| Compound | Symmetry | System | Theory | Remark | Result |
|---|---|---|---|---|---|
| Ba2LaO3 | C2/m | - | HSE06 | - | computed band gap 0.00 eV |
| rock-salt GaN | Fm-3m | Nb substituting for Ga, 1 in 27 | r2SCAN | doubtful: the moment doesn't fit the electron count, so bands are partly filled on this k-mesh | total spin moment per cell 0.667 Bohr magnetons; maximum site-projected spin moment 0.500 Bohr magnetons |
| Y6CoSn2 | P31m, #157 | Cd_Sn defect, 1 in 6 | PBEsol | - | substitutional energy 1.22 eV |
| Ti3Sn | Pm-3m | Pt substituting for Ti, 1 in 24 | HSE06 | - | substitutional energy -0.92 eV |
| Mn2AlB2 MAB phase | Cmmm | W substituting for Mn, 1 in 10 | MS-B86bl | - | density of states within about 0.4 eV of the Fermi energy 0.398 states/eV per atom; spin polarization near the Fermi level 9.16 %; total spin moment per cell 2.605 Bohr magnetons; maximum site-projected spin moment 0.736 Bohr magnetons |
| ScZrRuFe(110) surface | F-43m, #216 | 8.9 Å film | r2SCAN | - | magnetic moment 0.42 μB/atom |
| IrPdZnSn | I-4m2, #119 | neutral Zn_Ir defect, 32-atom cell, from the pure elements | PET-OMAD-S (machine-learned potential) | - | E_form 0.82 eV |
| scheelite-type CaMoO4 | I41/a | V substituting for Mo, 1 in 8 | LDA | doubtful: it includes the strain energy of another functional's geometry | substitutional energy 1.63 eV |